compound; system; functional; remark; V(r = 0.9 Å) [eV]; V(r = 1 Å) [eV]; V(r = 1.1 Å) [eV]; V(r = 1.2 Å) [eV]; V(r = 1.3 Å) [eV]; V(r = 1.4 Å) [eV]
isolated neutral Ga–Ba atom pair; zero of energy at infinitely separated atoms, lowest electronic state obtained; scalar-relativistic MP2; not checked against measurements; 301.7; 191.8; 126.7; 85.90; 59.05; 40.86